Computed values

According to PET-OMAD-S (machine-learned potential), Al<sub>4</sub>WTi<sub>3</sub> [C2/m, monoclinic] has a G<sub>VRH</sub> of 62.21 GPa, an aggregate Young's modulus Y (VRH) of 161.2 GPa, a Poisson's ratio (Hill) of 0.295, a speed of sound (longitudinal, polycrystalline) of 6.047 km/s, a polycrystalline transverse sound velocity of 3.259 km/s and a θ<sub>D</sub> from the mean sound velocity of 435.1 K.
At the MACE-MPA-0 (machine-learned potential) level, Sc<sub>2</sub>Cu<sub>2</sub>STe<sub>3</sub> [C2, monoclinic] shows a G<sub>VRH</sub> of 25.53 GPa, an aggregate Young's modulus Y (VRH) of 64.67 GPa, a Poisson's ratio (Hill) of 0.266, a speed of sound (longitudinal, polycrystalline) of 3.803 km/s, a polycrystalline transverse sound velocity of 2.146 km/s and a θ<sub>D</sub> from the mean sound velocity of 247.6 K.
At the PET-OMAD-S (machine-learned potential) level, AlB<sub>4</sub>N<sub>5</sub> [R3m, rhombohedral] shows a G<sub>VRH</sub> of 234.2 GPa, an aggregate Young's modulus Y (VRH) of 560.0 GPa, a second-order elastic constant C<sub>11</sub> of 653.8 GPa, a second-order elastic constant C<sub>12</sub> of 151.8 GPa, a second-order elastic constant C<sub>13</sub> of 79.94 GPa and a second-order elastic constant C<sub>33</sub> of 835.9 GPa.
At the PBEsol level, SnGe<sub>3</sub>Si<sub>6</sub> [I-4m2, tetragonal] shows a G<sub>VRH</sub> of 52.60 GPa, an aggregate Young's modulus Y (VRH) of 129.1 GPa, a second-order elastic constant C<sub>11</sub> of 157.1 GPa, a second-order elastic constant C<sub>12</sub> of 26.70 GPa and a second-order elastic constant C<sub>13</sub> of 52.58 GPa.
According to MACE-MPA-0 (machine-learned potential), RuV<sub>2</sub> [P-3m1, trigonal] has a G<sub>VRH</sub> of 94.45 GPa, an aggregate Young's modulus Y (VRH) of 251.2 GPa, a second-order elastic constant C<sub>11</sub> of 361.7 GPa, a second-order elastic constant C<sub>12</sub> of 174.6 GPa, a second-order elastic constant C<sub>13</sub> of 194.1 GPa and a second-order elastic constant C<sub>33</sub> of 369.1 GPa.
At the PET-OMAD-S (machine-learned potential) level, Ca<sub>5</sub>BaSi<sub>2</sub>O<sub>2</sub> [Imm2, orthorhombic] shows a G<sub>VRH</sub> of 33.41 GPa, an aggregate Young's modulus Y (VRH) of 83.59 GPa, a maximum zone-centre phonon frequency ω<sub>max</sub> of the modelled cell of 400.7 cm⁻¹, an E<sub>mix</sub> (ref. Ca<sub>3</sub>SiO and Ba<sub>3</sub>SiO, both Imma) of 58.61 meV atom⁻¹, a Poisson's ratio (Hill) of 0.251 and a speed of sound (longitudinal, polycrystalline) of 5.586 km/s.
At the PBEsol level, NaNb3O8 [C2/c] shows a G<sub>VRH</sub> of 52.90 GPa, an aggregate Young's modulus Y (VRH) of 135.9 GPa, a Poisson's ratio (Hill) of 0.285, a speed of sound (longitudinal, polycrystalline) of 5.999 km/s and a polycrystalline transverse sound velocity of 3.290 km/s.
According to PBEsol, Hg<sub>2</sub>Li<sub>2</sub>RbCsS<sub>4</sub> [Cmm2, orthorhombic] has a G<sub>VRH</sub> of 9.84 GPa, an aggregate Young's modulus Y (VRH) of 25.51 GPa, a Poisson's ratio (Hill) of 0.297, a speed of sound (longitudinal, polycrystalline) of 2.642 km/s and a polycrystalline transverse sound velocity of 1.420 km/s.
According to SevenNet-l3i5 (machine-learned potential), ZnSc<sub>2</sub>Mg [Fm-3m, cubic] has a G<sub>VRH</sub> of 16.67 GPa, an aggregate Young's modulus Y (VRH) of 45.40 GPa, a second-order elastic constant C<sub>11</sub> of 64.94 GPa, a second-order elastic constant C<sub>12</sub> of 49.78 GPa, a second-order elastic constant C<sub>44</sub> of 28.03 GPa and a Poisson's ratio (Hill) of 0.362.
At the EAM (force field) level, PdNiMo<sub>2</sub>Ti<sub>8</sub> [I4/mmm, tetragonal] (remark: doubtful: the cell is unstable against strain in DFT) shows a G<sub>VRH</sub> of 47.77 GPa, an aggregate Young's modulus Y (VRH) of 128.5 GPa, a second-order elastic constant C<sub>11</sub> of 233.7 GPa, a second-order elastic constant C<sub>12</sub> of 64.84 GPa, a second-order elastic constant C<sub>13</sub> of 125.5 GPa and a second-order elastic constant C<sub>33</sub> of 150.4 GPa.
At the PET-OMat-S (machine-learned potential) level, Mg<sub>3</sub>TeS<sub>2</sub> [Cmc2<sub>1</sub>, orthorhombic] shows a G<sub>VRH</sub> of 16.43 GPa, an aggregate Young's modulus Y (VRH) of 44.12 GPa, a maximum zone-centre phonon frequency ω<sub>max</sub> of the modelled cell of 327.8 cm⁻¹, an E<sub>mix</sub> (ref. MgTe and MgS, both P63mc) of 17.72 meV atom⁻¹, a Poisson's ratio (Hill) of 0.343 and a speed of sound (longitudinal, polycrystalline) of 4.965 km/s.
According to PBEsol, LaInO3 [Imma] has a G<sub>VRH</sub> of 48.65 GPa, an aggregate Young's modulus Y (VRH) of 131.4 GPa, a Poisson's ratio (Hill) of 0.351, a speed of sound (longitudinal, polycrystalline) of 5.441 km/s and a polycrystalline transverse sound velocity of 2.608 km/s.
At the PET-OMAD-S (machine-learned potential) level, CsGeSbI6 [P312] shows a G<sub>VRH</sub> of 3.10 GPa, an aggregate Young's modulus Y (VRH) of 8.37 GPa, a second-order elastic constant C<sub>11</sub> of 15.81 GPa, a second-order elastic constant C<sub>12</sub> of 8.42 GPa, a second-order elastic constant C<sub>13</sub> of 7.46 GPa and a second-order elastic constant C<sub>33</sub> of 9.61 GPa.
At the SevenNet-l3i5 (machine-learned potential) level, LaCaSe<sub>2</sub> [R-3m, rhombohedral] shows a G<sub>VRH</sub> of 26.45 GPa, an aggregate Young's modulus Y (VRH) of 68.37 GPa, a second-order elastic constant C<sub>11</sub> of 86.50 GPa, a second-order elastic constant C<sub>12</sub> of 31.89 GPa, a second-order elastic constant C<sub>13</sub> of 44.88 GPa and a second-order elastic constant C<sub>33</sub> of 78.55 GPa.
According to MACE-MPA-0 (machine-learned potential), Cs4OBrI [No. 107] has a G<sub>VRH</sub> of 4.24 GPa, an aggregate Young's modulus Y (VRH) of 10.97 GPa, a second-order elastic constant C<sub>11</sub> of 24.69 GPa, a second-order elastic constant C<sub>12</sub> of 4.05 GPa, a second-order elastic constant C<sub>13</sub> of 2.98 GPa and a second-order elastic constant C<sub>33</sub> of 13.50 GPa.
According to PET-OMat-S (machine-learned potential), NiAgLa<sub>2</sub>Sb<sub>2</sub> [P-6m2, hexagonal] has a G<sub>VRH</sub> of 31.61 GPa, an aggregate Young's modulus Y (VRH) of 82.43 GPa, a second-order elastic constant C<sub>11</sub> of 126.6 GPa, a second-order elastic constant C<sub>12</sub> of 69.63 GPa, a second-order elastic constant C<sub>13</sub> of 47.74 GPa and a second-order elastic constant C<sub>33</sub> of 77.89 GPa.